Simulation summary

PtZrSiGe (Pmm2) | GGA-PBE (remark: doubtful: it includes the strain energy of another functional's geometry) | formation energy: -0.60 eV per atom
Ca3Ag3SbPAs (P-6) | WC | formation energy: -0.80 eV per atom